r2SCAN meta-GGA predicts that the Sn_{Si}–H_{i} center in diamond cubic silicon (M_tot = 0 μ_B at q = +1, M_tot = 1 μ_B at q = 0, metastable state at q = 0) (remark: one charge is never the lowest (negative U); such barriers missed their lab check, and real ones can be far lower) has a classical capture barrier from the configuration-coordinate curves (electron capture at charge +1) of 0.00 eV and a Marcus capture barrier (electron capture at charge +1) of 0.00 eV.
r2SCAN meta-GGA predicts that Fe on Al's site in α-Al2O3 (R-3c) (net spin 4 μB at charge -1 and 3 μB at charge -2) (remark: such barriers missed their lab check, and real ones can be far lower) has a classical capture barrier from the configuration-coordinate curves (electron capture at charge -1) of 0.06 eV and a Marcus capture barrier (electron capture at charge -1) of 0.06 eV.
HISS predicts that In on Hf's site in monoclinic HfO2 (P21/c) (net spin 1 μB at charge 0 and 0 μB at charge -1) (remark: the same atoms are lower as another defect; the host also self-traps holes; from an extrapolated curve; such barriers missed their lab check, and real ones can be far lower) has a classical capture barrier from the configuration-coordinate curves (hole capture at charge -1) of 0.01 eV and a Marcus capture barrier (hole capture at charge -1) of 0.03 eV.
DD-r2SCAN gives the v_{Zn}–H_{i} center in IGZO (P2/m) (cation-ordered structure, total magnetic moment 1 μB for q = +2 and 0 μB for q = +1) (remark: the carrier changes its orbital on the way; such barriers missed their lab check, and real ones can be far lower) a classical capture barrier from the configuration-coordinate curves (electron capture at charge +2) of 0.64 eV, a Marcus capture barrier (electron capture at charge +2) of 0.85 eV and a Marcus capture barrier (hole capture at charge +1) of 0.01 eV.
HISS gives the Ge_{N} defect in wurtzite gallium nitride (total magnetic moment 1 μB for q = 0 and 0 μB for q = -1) (remark: from an extrapolated curve; such barriers missed their lab check, and real ones can be far lower) a classical capture barrier from the configuration-coordinate curves (hole capture at charge -1) of 1.27 eV.
r2SCAN meta-GGA predicts that the Fe_{i} defect in 4H-silicon carbide (total magnetic moment 2 μB for q = 0 and 1 μB for q = -1) (remark: from an extrapolated curve; such barriers missed their lab check, and real ones can be far lower) has a classical capture barrier from the configuration-coordinate curves (electron capture at charge 0) of 0.03 eV and a classical capture barrier from the configuration-coordinate curves (hole capture at charge -1) of 2.48 eV.
DD-r2SCAN predicts that the H_{i}–O_{i} center in β-silicon nitride (P6_3/m) (total magnetic moment 0 μB for q = +1 and 1 μB for q = 0) (remark: one charge is never the lowest (negative U); such barriers missed their lab check, and real ones can be far lower) has a classical capture barrier from the configuration-coordinate curves (hole capture at charge 0) of 0.26 eV.
HSE06 hybrid DFT gives W on Zr's site in monoclinic ZrO2 (P21/c) (net spin 2 μB at charge 0 and 3 μB at charge -1) (remark: such barriers missed their lab check, and real ones can be far lower) a classical capture barrier from the configuration-coordinate curves (electron capture at charge 0) of 0.15 eV.